ωB97X-D3(BJ) gives the transition state of the gas-phase insertion Pt(MeCp)(CH3)3 + SiH2 → Pt(SiH2CH3)(MeCp)(CH3)2 (reaction path with 2S+1 = 1) a breaking Pt–C bond length of 2.09 Å, a MBO(Pt–C) for the breaking bond of 0.86, a bond-forming Pt···Si distance of 2.58 Å, a MBO of the forming Pt–Si bond of 0.53, a bond-forming Si···C distance of 2.65 Å and a MBO of the forming Si–C bond of 0.20. ωB97X-D3(BJ) gives the Pt(CH3)2(CO)2 + SiH2Cl2 → Pt(CH3)Cl(CO)2 + SiH2ClCH3 ligand-exchange transition state in the gas phase (reaction path with 2S+1 = 1) a breaking Pt–C bond length of 2.32 Å, a MBO(Pt–C) for the breaking bond of 0.35, a breaking Si–Cl bond length of 2.29 Å, a MBO(Si–Cl) for the breaking bond of 0.78, a bond-forming Pt···Cl distance of 2.99 Å and a MBO of the forming Pt–Cl bond of 0.19. ωB97X-D3(BJ) gives the transition state of the gas-phase ligand exchange Pt(MeCp)(CH3)3 + AlI3 → Pt(MeCp)(CH3)2I + Al(CH3)I2 (reaction path with 2S+1 = 1) a breaking Pt–C bond length of 2.95 Å, a MBO(Pt–C) for the breaking bond of 0.19, a breaking Al–I bond length of 2.57 Å, a MBO(Al–I) for the breaking bond of 0.79, a bond-forming Pt···I distance of 3.37 Å and a MBO of the forming Pt–I bond of 0.35. ωB97X-D3(BJ) gives the transition state of the gas-phase silylation Pt(CH3)2(CO)2 + SiH4 → Pt(SiH3)(CH3)(CO)2 + CH4 (singlet path, step 2 of 2) a r(Pt–C) of the scissile bond of 2.27 Å, a MBO(Pt–C) for the bond broken during the reaction of 0.44, a r(H–Si) of the scissile bond of 3.21 Å, a MBO(H–Si) for the bond broken during the reaction of 0.00, a r(Pt–Si) for the bond made in the reaction of 2.39 Å and a bond order (Mayer) of the Pt–Si bond formed on going from reactants to products of 0.73. ωB97X-D3(BJ) gives the gas-phase silylation Pt(CH3)2(cod) + SiH4 → Pt(SiH3)(CH3)(cod) + CH4 (cod: 1,5-cyclooctadiene) a r(Pt–C) of the reacting bond in the first reactant of 2.06 Å, a Pt-C Mayer BO (reacting bond, reactant 1) of 0.93, a q_Hirshfeld(Pt) in the first reactant of 0.36 e, a second reactant's reacting H–Si bond length of 1.48 Å and a Mayer bond index for the H-Si bond that reacts in the second reactant of 0.96. ωB97X-D3(BJ) gives an intermediate of the gas-phase ligand exchange Pt(MeCp)(CH3)3 + Al(CH3)3 → Pt(CH3)4 + Al(MeCp)(CH3)2 (singlet, with both the old and the new bonds) a r(Pt–C) of the scissile bond of 2.56 Å, a MBO(Pt–C) for the bond broken during the reaction of 0.39, a r(Al–C) of the scissile bond of 2.08 Å, a MBO(Al–C) for the bond broken during the reaction of 0.73, a r(Pt–C) for the bond made in the reaction of 2.33 Å and a bond order (Mayer) of the Pt–C bond formed on going from reactants to products of 0.40. ωB97X-D3(BJ) predicts that the gas-phase ligand exchange Pt(MeCp)(CH3)3 + AlI3 → Pt(MeCp)(CH3)2I + Al(CH3)I2 has a r(Pt–C) of the reacting bond in the first reactant of 2.05 Å, a Pt-C Mayer BO (reacting bond, reactant 1) of 0.95, a q_Hirshfeld(Pt) in the first reactant of 0.49 e, a second reactant's reacting Al–I bond length of 2.43 Å, a Mayer bond index for the Al-I bond that reacts in the second reactant of 1.29 and a Hirshfeld charge on Al in the second reactant of 0.35 e. ωB97X-D3(BJ) predicts that the transition state of the gas-phase silylation Pt(CH3)3Cp + SiH4 → Pt(SiH3)(CH3)3 + CpH (reaction path with 2S+1 = 1) has a breaking Pt–C bond length of 2.22 Å, a MBO(Pt–C) for the breaking bond of 0.86, a breaking H–Si bond length of 2.06 Å, a MBO(H–Si) for the breaking bond of 0.27, a bond-forming Pt···Si distance of 2.45 Å and a MBO of the forming Pt–Si bond of 0.63.